Simulation summary

Q: What does vdW-DF-C09 give for the (11-20) surface of SrAl2H2 (space group P-3m1) (9.0 Å film)?
A: The density of states N(E) averaged over approximately E_F ± 0.2 eV is 0.383 states/eV per atom.

Task: estimate the HISS result for a sheet of In3Se4 (space group R-3m) (1 layer).
Answer: density of states N(E) averaged over approximately E_F ± 0.2 eV 0.137 states/eV per atom

Task: estimate the HSE result for a (001) slab of SrBiAs (space group Cmcm) (6.5 Å slab) (remark: doubtful).
Answer: density of states N(E) averaged over approximately E_F ± 0.2 eV 0.536 states/eV per atom

Q: What does r2SCAN+SOC give for Ca2LaRh (space group Cmcm)?
A: The density of states N(E) averaged over approximately E_F ± 0.2 eV is 0.626 states/eV per atom.

Task: estimate the optB88-vdW result for a (112̄0) slab of TaVMoC₂ (space group R3m) (6.0 Å slab).
Answer: density of states N(E) averaged over approximately E_F ± 0.2 eV 0.754 states/eV per atom

Q: What does GGA-PBEsol give for a (112̄0) slab of Sc₂N (space group P6₃mc) (9.6 Å slab)?
A: The density of states N(E) averaged over approximately E_F ± 0.2 eV is 0.938 states/eV per atom.

Task: estimate the r²SCAN result for a (110) slab of VIr₂Zn (space group P4/mmm) (5.9 Å slab) (remark: doubtful).
Answer: density of states N(E) averaged over approximately E_F ± 0.2 eV 0.839 states/eV per atom

Q: What does GGA-PBEsol give for a (101̄0) slab of Sr₂Au₃Al₆ (space group P6̄2m) (13.7 Å slab) (remark: doubtful)?
A: The density of states N(E) averaged over approximately E_F ± 0.2 eV is 0.495 states/eV per atom.

Q: What does r²SCAN give for BaZn₂InSn (space group P4/nmm)?
A: The density of states N(E) averaged over approximately E_F ± 0.2 eV is 0.322 states/eV per atom.

Task: estimate the WC result for the (100) surface of Ru3Ir (space group Pmmn) (4.3 Å film).
Answer: density of states N(E) averaged over approximately E_F ± 0.2 eV 1.520 states/eV per atom

Q: What does GGA-PBEsol give for a (010) slab of Hf₄TiC₂N₃ (space group Immm) (9.0 Å slab)?
A: The density of states N(E) averaged over approximately E_F ± 0.2 eV is 0.239 states/eV per atom.

Task: estimate the r2SCAN+rVV10 result for the (11-20) surface of Sc2GeN (space group P63/mmc) (8.0 Å film).
Answer: density of states N(E) averaged over approximately E_F ± 0.2 eV 0.608 states/eV per atom

Task: estimate the HSE result for a (100) slab of Ni₆SnSe₂ (space group I4mm) (3.6 Å slab).
Answer: density of states N(E) averaged over approximately E_F ± 0.2 eV 0.396 states/eV per atom

Q: What does r2SCAN+D3(BJ)+SOC give for the (110) surface of BaGa2Ge2 (space group Cmcm) (12.2 Å film)?
A: The density of states N(E) averaged over approximately E_F ± 0.2 eV is 0.237 states/eV per atom.

Task: estimate the LDA+U result for Ti₄CO₅ (space group C2/m).
Answer: density of states N(E) averaged over approximately E_F ± 0.2 eV 0.364 states/eV per atom

Task: estimate the GGA-PBEsol result for Mn3Ga4 (space group R-3m).
Answer: density of states N(E) averaged over approximately E_F ± 0.2 eV 0.530 states/eV per atom, spin polarization around the Fermi energy -45.31 % and maximum local spin moment 2.509 Bohr magnetons

Task: estimate the HSE result for a thin (100)-oriented layer of HfZrMo (~8 Å thick, outermost Zr replaced by Ti).
Answer: density of states N(E) averaged over approximately E_F ± 0.2 eV 0.882 states/eV per atom

Task: estimate the HSE result for a (110) slab of Ti₃AuAl₂ (space group P4/mmm) (4.0 Å slab).
Answer: density of states N(E) averaged over approximately E_F ± 0.2 eV 0.942 states/eV per atom

Task: estimate the r²SCAN result for a (001) slab of orthorhombic nickel monosilicide (space group Pnma) (8.3 Å slab).
Answer: density of states N(E) averaged over approximately E_F ± 0.2 eV 0.435 states/eV per atom

Q: What does GGA-PBEsol give for the (10-10) surface of Y2PdAs2 (space group P63mc) (3.7 Å film)?
A: The density of states N(E) averaged over approximately E_F ± 0.2 eV is 0.316 states/eV per atom.

Task: estimate the GGA-PBEsol result for Au₄CuGa (space group Cmmm).
Answer: density of states N(E) averaged over approximately E_F ± 0.2 eV 0.304 states/eV per atom

Q: What does r²SCAN give for La₄N₂O (space group R3̄m)?
A: The density of states N(E) averaged over approximately E_F ± 0.2 eV is 0.608 states/eV per atom.

Q: What does r2SCAN+D4 give for a (100) slab of Cu₇Al₃ (space group C2/m) (6.4 Å slab) (remark: doubtful)?
A: The density of states N(E) averaged over approximately E_F ± 0.2 eV is 0.418 states/eV per atom.

Q: What does DFT-LDA give for Pd₃Ni (space group I4/mmm)?
A: The density of states N(E) averaged over approximately E_F ± 0.2 eV is 1.798 states/eV per atom, the average v_F is 2.557 10⁵ m/s, the spin polarization around the Fermi energy is -51.78 % and the maximum local spin moment is 0.809 Bohr magnetons.

Q: What does GGA-PBEsol give for a (100) slab of BaMg₂AgZn (space group I4mm) (9.1 Å slab)?
A: The density of states N(E) averaged over approximately E_F ± 0.2 eV is 0.598 states/eV per atom.

Q: What does DFT-LDA give for the (101) surface of PtAl4Ge (space group P4/mmm) (6.9 Å film)?
A: The density of states N(E) averaged over approximately E_F ± 0.2 eV is 0.262 states/eV per atom.

Task: estimate the r²SCAN result for a (001) film of MnAl2Ge (about 8 Å thick (on the ordered crystal's own axes), with Ga for the outermost Al).
Answer: density of states N(E) averaged over approximately E_F ± 0.2 eV 0.472 states/eV per atom, spin polarization around the Fermi energy -20.61 % and maximum local spin moment 3.385 Bohr magnetons

Task: estimate the r2SCAN+SOC result for a (110) slab of Pd₈ZnIn₂ (space group C2/m) (7.8 Å slab).
Answer: density of states N(E) averaged over approximately E_F ± 0.2 eV 0.414 states/eV per atom

Q: What does BEEF-vdW give for a (001) slab of TaRu₂ (space group I4₁/amd) (6.0 Å slab)?
A: The density of states N(E) averaged over approximately E_F ± 0.2 eV is 1.046 states/eV per atom.

Q: What does rev-vdW-DF2 give for a free-standing 2D crystal of hafnium(IV) telluride (space group R3̄m) (2 layers thick)?
A: The density of states N(E) averaged over approximately E_F ± 0.2 eV is 0.278 states/eV per atom.

Task: estimate the N12 result for a (112̄0) slab of NiPtBi₂ (space group P3̄m1) (6.4 Å slab) (remark: doubtful).
Answer: density of states N(E) averaged over approximately E_F ± 0.2 eV 0.678 states/eV per atom

Task: estimate the DFT-LDA result for a free-standing 2D crystal of Zr₃NbTe₈ (space group R3̄m) (layer count 1) (remark: doubtful).
Answer: density of states N(E) averaged over approximately E_F ± 0.2 eV 0.269 states/eV per atom